{"formula": "α-cristobalite SiO2(101) with 4.9 single silanols per nm²", "case": "band of the bend of OH bonded to La and Si (mixed with the Si-O stretch of OH bonded to La and Si; the 3rd highest in wavenumber of 3 such; one mode per cell) at the reacting site before the step La-O-H* + Hf(NMe2)4 → La-O-Hf(NMe2)3* + HNMe2 (earlier: LaCp3 binds at O-H and loses Cp as CpH, then H2O replaces the grafted group's Cp with OH, releasing CpH (twice)), 1.6 nm² cell", "xc": "r2SCAN+rVV10", "remark": "not checked against measurements; other bonds also changed, which the equation doesn't show", "infrared intensity per cell for polarization perpendicular to the surface [km/mol]": 0.9}